First-principles data

Crystal, System, Functional, Remark, Initial-state contribution to the N 1s core-level shift relative to the substrate peak [eV]
clean TiN(100) surface, "N atom (bonded to 2 C and Sn; N-C 1.44 Å, N-Sn 2.02 Å) of intact adsorbed Sn(NMe2)4, adsorbate coverage of 0.86 per nm²", r2SCAN ΔSCF on r2SCAN+rVV10 geometries, "its lab check passed, but had no case like this; at best metastable, as a reacted form is lower", 0.74